DFT results

compound	symmetry	system	functional	density of states within about 0.4 eV of the Fermi level [states/eV per atom]
AuAg2GeSe4	I-4, no. 82	neutral interstitial helium, 32-atom supercell	PBEsol	0.462
LaNiBi	P63/mmc, no. 194	indium atom occupying a bismuth lattice site, 1 out of 12	PBEsol	0.625
TaMoN	P4/nmm, no. 129	-	r²SCAN	0.273
Ga5AlSn	P4/mmm, no. 123	neutral interstitial carbon, 28-atom supercell	HISS	0.349
Y2PdAu3Ga4	C222, no. 21	lithium atom occupying a gallium lattice site (site 2 of 3), 1 out of 12	r²SCAN	0.474
TaSn2	P3212	Pb substituting for Sn, 1 in 18	LDA	0.438
MgScPtCu	F-43m, no. 216	neutral vacant platinum site, 32-atom supercell	r²SCAN	0.549
Rh2Ga2Ge	P-3m1	-	vdW-DF3-opt1	0.530
Sc4TaP3N2	Imm2	-	LDA	0.266
V7Co	Im-3m, no. 229	titanium atom occupying a vanadium lattice site (next to 8 V), 1 out of 28	r²SCAN+rVV10	1.261
La2YGaN	P4/mmm, no. 123	-	HSEsol	0.377
orthorhombic iron tetraboride	-	copper atom occupying an iron lattice site, 1 out of 8	MS-B86bl	0.305
Y4GaTeSe2	P2/m, no. 10	aluminum atom occupying a gallium lattice site, 1 out of 4	HISS	0.305
LaIrAl6	P4/mmm, no. 123	neutral native aluminum interstitial, 32-atom supercell	HSE06	0.268
Zr6CN2	P-31m, no. 162	-	TM	0.808
Sc2InS4	I41/amd, no. 141	oxygen atom occupying a sulfur lattice site, 1 out of 16	WC	0.303